[MACE-MPA-0 (machine-learned potential)] Ag2CaGeO4 (I-42m, tetragonal), +1.6% uniaxial strain parallel to [100]: V/N = 16.1 Å3/atom